Simulation summary

[PBEsol] W-Zn-Al compound WZnAl₂ in P4/nmm: volume = 14 Å³ per atom
[r²SCAN] scandium zirconium silicide Sc₈Zr₂₄Si in P4/mmm, non-spin-polarized: volume = 23 Å³ per atom